Calculated properties

Crystal; Method; Electronic DOS in a window of about ±0.4 eV centered on the Fermi energy [states/eV per atom]
PtS-type PtO; AM05; 0.315